DFT results

r2SCAN meta-GGA predicts that CsNaTlBi [R3m] has an effective mass of electrons of 0.29 m_0.